DFT-r2SCAN predicts that an In atom (bonded to 4 O; 3.16 Å from the defect) at interstitial H (charge +1; as a hydroxyl; nearest metals Ga at 2.4 Å, Ga at 2.4 Å, Ga at 2.8 Å, Zn at 3.0 Å and Ga at 3.1 Å) in amorphous 1:4:1 indium-gallium-zinc oxide (remark: such values missed their lab check, which had only other elements; a learned potential made the glass) has a quadrupole coupling C_Q of ¹¹⁵In of 236 MHz and a field-gradient asymmetry η of 0.61.

DFT-r2SCAN predicts that a recoiling B atom in BN (F-43m) (bonded to 4 N, 184-atom cell at 0 K, kicked about 3° off [-1-1-1], 68° from pointing at a bonded neighbour, on a line that passes 0.2 Å from the N atom 4.7 Å ahead, one trajectory after a recoil of 61.6 eV) (remark: not checked against measurements) has an energy stored in the relaxed damage of 14.18 eV.

HSE06 ΔSCF on r2SCAN geometries gives a Ga atom (neighbours O at 1.82, 1.83, 1.84 and 1.87 Å; nearest metal Zn at 2.96 Å) in amorphous 2:1:3 indium-gallium-zinc oxide (quenched sample no. 5, free of defects) (remark: not checked against measurements; a learned potential made the glass) a core-level Ga 2p binding-energy shift (relative to its element's mean in the defect-free film) of -0.03 eV.

RPBE on r2SCAN geometries gives interstitial Au in ZrSi2 (Cmcm) (remark: not checked against measurements) a solution energy (against bulk Au) of 1.99 eV.

LC-ωPBE-D3(BJ)/SMD//B3LYP-D4 gives the acid hydrolysis of the Si–Cl bond in Si(SiH₃)₃–Cl (a cluster model of halogen-etched silicon) by H₃O⁺ in aqueous solution (2 extra explicit H2O, [etchant] = 1 M, associative pathway) (remark: this method missed its lab check; probably too high, as the hydronium must stay beside the bond) a Gibbs energy of the reactant complex relative to the separated reactants (25 °C) of 33.4 kJ/mol, a Gibbs energy of the intermediate relative to the separated reactants (adduct, 25 °C) of 74.6 kJ/mol and a Gibbs energy of the product complex relative to the separated reactants (25 °C) of 75.0 kJ/mol.

rev-vdW-DF2//r2SCAN+rVV10 gives the etch step Br2(g) → Br (on 1 Al) + Br (on 1 O), with the surface's O-Al formed (Br2 breaking its Br-Br bond) on bare α-Al₂O₃(0001) slab (periodic slab with a lateral area of 1.37 nm²) (remark: not checked against measurements) an activation barrier (from the start of the path) of 0.41 eV, a transition-state energy (relative to the separated reactants) of -0.35 eV and a reverse barrier (from the adsorbed state) of 0.41 eV.

ωB97M-V/SMD//B3LYP-D4 with 12 explicit outer waters plus a DLPNO-CCSD(T) correction found without them predicts that the acid dissociation [As(C₄H₃O₆)(OH)₃]⁻ ⇌ [As(C₄H₂O₆)(OH)₃]²⁻ + H⁺ in aqueous solution (ligand, in any protonation state: L-tartrate) (remark: the same calculation in ωB97M-V/SMD missed its lab check; the method's mean absolute error on like measurements is 1.9 log units) has a pKa at 25 °C of 3.4.

BEEF-vdW on rescaled rev-vdW-DF2 geometries predicts that outward diffusion of F at the Ni-terminated δ-Ni2Si(100) surface (axes b < a < c, the most weakly bound atom of an adsorbed layer of 5.7 F atoms/nm² (3 per cell), with the others left on the surface, from its most stable site up to 2.15 Å deep to that on the surface) (remark: not checked against measurements; the saddle leads to a state with another adatom moved; not the effective barrier, as the route passes a lower minimum that would trap the atom) has an energy of the saddle point relative to the starting site (without zero-point energy) of 0.19 eV.

r2SCAN on r2SCAN+rVV10 geometries gives one N2 molecule in CaMgSi₂O₆ with an amorphous structure (at one cell's bottleneck, in a ring of 2 Mg, 4 Si and 6 O atoms, centred 1.74 Å from the nearest atom of the undisturbed glass, closest contact N to Mg 2.38 Å) (remark: not checked against measurements; a learned potential made the glass; bonds of the glass change) a barrier to permeation (highest point of the easiest path through the glass, relative to the free gas) of 2.22 eV and a barrier to diffusion (highest point of the easiest path through the glass, relative to the lowest site) of 1.78 eV.

r2SCAN on r2SCAN+rVV10 geometries gives the reaction Si-N + HBr → Si-Br + H-N of one molecule with one Si-N bond in amorphous SiBCN with 8 at.% H (Si₂₈B₂₄N₅₄C₈H₁₀ model) (attack at Si bearing 3 N and 1 C, one 1.67 Å bond chosen as representative, leaving N attached to 3 Si with its other bonds 124° and 140° from it) (remark: the same calculation in r2SCAN+rVV10 missed its lab check on reaction energies; the glass is a bond-switching model; other bonds change too; this glass's gap and easiest reactions may be those of defects; the attacked bond doesn't fully break) a reaction energy (from the free gas and the empty glass, negative if favourable) of 5.39 eV.

DFT-r2SCAN predicts that a titanium dopant on a zinc site in zinc orthostannate (No. 91) (lattice site of multiplicity 4 and Wyckoff letter a, bonded to 6 O, bond lengths averaging 2.13 Å) has a distance from the Ti atom to its nearest neighbour, O (charge +2) of 1.89 Å, a displacement of the Ti atom from the lattice site (charge +2) of 0.05 Å, a distance from the Ti atom to its nearest neighbour, O (charge +1) of 2.01 Å and a displacement of the Ti atom from the lattice site (charge +1) of 0.03 Å.

DD-PBE0 on HSE06 geometries gives Os on Hf's site in monoclinic HfO2 (P21/c) (charge -1, spin 1/2, about C1 symmetry, nucleus: Os with 6 O at 2.01 to 2.21 Å, part of the defect and with the most spin) (remark: transition-metal guests' couplings missed their lab check; the orbital term is left out, and may be large; the isotropic part lacks core polarization) an axial ¹⁸⁹Os hyperfine coupling b (A∥ = a + 2b) of 69.5 MHz.

r2SCAN + T-matrix and Boltzmann transport predicts that Sr on Ge's site in diamond-cubic Ge (Fd-3m) (charge -2, Sr relaxed off the site, like an interstitial beside a vacancy, no free-carrier scattering) (remark: this method missed its lab check on dopants that give free carriers; rough, as it's largely extrapolated to long waves; rough, as an atom is too loosely held to be harmonic) has a lattice thermal conductivity at 300 K (1e21 defects/cm³) of 6.48 W/(m K).

DFT-HSE06 predicts that Pᵢ diffusion in cubic boron arsenide (No. 216) (path: the lowest for long-range travel, charge +1) (remark: a rival form or path lies close; not checked against measurements) has a migration volume (positive if pressure raises the barrier) of -5.1 Å³, a slope of the migration barrier with tensile biaxial strain in the (001) plane (minimum over orientations) of 16 meV/%, a slope of the migration barrier with tensile biaxial strain in the (001) plane (maximum over orientations) of 113 meV/%, a slope of the migration barrier with tensile strain under uniaxial stress along [110] (minimum over orientations) of -114 meV/% and a slope of the migration barrier with tensile strain under uniaxial stress along [110] (maximum over orientations) of 129 meV/%.

HSE06 on r2SCAN geometries predicts that an O atom (bonded to 1 Ga and 3 Zn; 3.27 Å from the defect) at interstitial H (charge -1; as H on metal; nearest metals Zn at 1.6 Å, Zn at 1.7 Å, Ga at 2.5 Å, Zn at 2.9 Å and Zn at 2.9 Å) in amorphous Ga-Zn-O with Ga:Zn = 1:2 (remark: such values missed their lab check; a learned potential made the glass; usually not the lowest form at this charge; includes a lasting rearrangement of the glass; the sign means little, as η is near 1) has a quadrupole coupling C_Q of ¹⁷O of 2.14 MHz.

DFT-r2SCAN predicts that Cl at the Cu(111)/α-Al₂O₃(0001) coincidence interface with O-terminated α-Al₂O₃ (on the most loosely packed Cu site, 0.72 nm²/solute, 13:4 matched surface cells, rotated 13.9°, Al₂O₃ strained by -4.2%/-4.2%) (remark: not checked against measurements; an idealized interface, with no sites tried inside the Al2O3; the host has moments that may be an artifact) has a segregation energy from a substitutional site in bulk Cu (negative if bound) of -0.73 eV.

LDA on r2SCAN+rVV10 geometries predicts that a shorted metal-ferroelectric-metal structure of Pca2_1 Hf₀.₅Zr₀.₅O₂(001) with Rh(110) as top and bottom electrodes (ferroelectric: ordered alloy, 8 cation layers, single domain, electrodes: FCC Rh strained to the ferroelectric, interfaces: abrupt, polarization reference: cubic fluorite) (remark: the same calculation in r2SCAN+rVV10 missed its lab check; includes any change in the interface's bonding) has a change in the electron barrier on polarization switching (pointing away from the electrode minus toward it) of -0.39 eV.

rev-vdW-DF2 gives a 3-atom cluster of magnesium on an α-cristobalite SiO₂(101) slab terminated with 4.9 single silanols nm⁻² (not reacted with the substrate) (remark: the same calculation in r2SCAN+rVV10 missed its lab check; may include a change of the surface itself) an energy of the heaped or upright form less the flat-lying form of 0.13 eV.

r2SCAN with half a core hole predicts that an O atom (neighbours Ga at 1.82 Å (which has 4 O), In at 2.07 Å (5 O), In at 2.17 Å (5 O)) in amorphous 2:1:1 indium-gallium-zinc oxide (defect-free, melt-quenched sample 5, broadened by 1 eV, energy scale aligned to the experimental peak of ZnO) (remark: such values missed their lab check; a learned potential made the glass) has an onset of the O K-edge absorption (where the cross-section reaches 0.25 Mb) of 531.98 eV, a centroid of the O K-edge absorption (over 528 to 548 eV) of 538.85 eV, a peak energy of the O K-edge absorption (1st of 2 peaks) of 536.6 eV and a peak energy of the O K-edge absorption (2nd of 2 peaks) of 546.5 eV.

optB88-vdW//rev-vdW-DF2 gives IrCp(CO)2 adsorbed on Ir(211) precovered with 1.6 (Cp) per nm² (simulation cell of 1.82 nm² in the surface plane) (remark: the same calculation in rev-vdW-DF2 missed its lab check on clean surfaces; an adsorbate's ring lies on the surface, and has nearly left its metal; a pose with a barely broken bond is lower; an adsorbed state may be short-lived; it may split as it lands) a change in adsorption energy from the clean surface (positive if weaker) of 0.12 eV.

G0W0@ωB97X-D3(BJ)//ωB97X-D3(BJ) gives gaseous BCpMe2 (name: (cyclopentadienyl)dimethylborane) a binding energy of occupied level 13 (counted from the highest, with levels of like energy grouped) of 17.9 eV.

HSE06 on r2SCAN geometries predicts that an O atom (bonded to 3 In and 1 Zn; 3.99 Å from the defect) at interstitial H (charge -1; as a hydroxyl; nearest metals In at 2.5 Å, In at 2.5 Å, Zn at 2.5 Å, In at 2.8 Å and In at 3.0 Å) in amorphous 4:1:1 indium-gallium-zinc oxide (remark: such values missed their lab check; a learned potential made the glass; metals trap two of the electrons, and in HSE06 such forms are almost never as stable as charge +1; includes a lasting rearrangement of the glass) has a quadrupole coupling C_Q of ¹⁷O of -2.16 MHz.

rev-vdW-DF2 gives the Rh(C₂H₄)₂(acetylacetonato) complex on Rh(211) pre-dosed with 5.6 Al per nm² (1.78 nm² cell, acac: acetylacetonate) (remark: it may split as it lands) a Rh-O bond length within the adsorbate of 2.25 Å.

DFT-HSE06 predicts that V_Ge near the pseudomorphic Ge/Si(001) interface (at a depth of 5.1 Å in the Ge from interface 1, site bound to 4 Ge, Fermi energy at the Ge valence band edge, Ge as reference state) (remark: one site in one model; not checked against measurements) has a formation energy (charge 0) of 1.71 eV, a formation energy (charge -1) of 1.78 eV and a formation energy (charge -2) of 2.06 eV.